Calculated properties

According to r2SCAN+rVV10, NiHf4Te3 (P4/nmm) has a formation enthalpy of -0.61 eV atom⁻¹.
According to r²SCAN, HfCoGa (P-62m) has a volume per atom of 15.1 A^3/atom.
At the r²SCAN level, orthorhombic Li4ZrO4 (Cmcm) shows a shear modulus of elasticity of 41 GPa and a Young's modulus of 104 GPa.
According to r²SCAN, HfRh (Cmcm) has a density of states at the Fermi energy of 0.532 per eV per atom.
At the r2SCANh level, rhombohedral CrRhO3 (R-3) shows a largest atom-resolved magnetic moment of 2.40 Bohr magnetons, a volume magnetization μ0M of 0.00 T and an energy by which FM order is favored over the best competing order of -20 meV per magnetic atom.
At the r2SCANh level, tetragonal Zn16PbGe8Si7As32 (P-4) shows a theoretical E_gap with SO coupling of 1.33 eV, a volumetric mass density of 5.18 g/cm³ and a decomposition energy (negative if stable) of 9 meV per atom.
At the r²SCAN level, triclinic CsSiAsTe (P-1) shows a volume per atom of 37.3 A^3/atom.
According to r²SCAN, MnIrB (Cmcm) (remark: the magnetic order is undecided) has a largest atom-resolved magnetic moment of 2.85 Bohr magnetons, a volume magnetization μ0M of 1.16 T, a magnitude of the spin polarisation of the Fermi-level density of states of 32 % and an energy by which FM order is favored over the best competing order of 0.0 meV per magnetic atom.